## Bi6GeTe3Se2 [C2/m]
PBEsol results
average distance from the Bi site to its 6 nearest neighbors: 3.105 Å

## InBi3STe5 [Cm]
r2SCAN+rVV10 results
average distance from the Bi site to its 6 nearest neighbors: 3.093 Å

## SnBiTe3 [P21/m]
r2SCAN results
average distance from the Bi site to its 6 nearest neighbors: 3.167 Å